Na3LiCl4 (#221) / LDA (remark: doubtful: the cell and its end members may not have kept one structure) / formation energy referenced to the Fm-3m phases of LiCl and NaCl 27.38 meV/atom
InGaSSe (#160), two-dimensional structure, 1 layer / PBE+D3(BJ) / ionization energy 5.83 eV